First-principles data

bare wz-ZnO(10-10) surface, reaction InMe2* → InMe* + Me* (further dissociation; following InMe3 → InMe2* + Me*; the grafted In is bonded to two O of the surface), periodic surface cell, 1.34 nm² by r²SCAN+rVV10 → bond distance of the new C-Zn bond in the product state 1.97 Å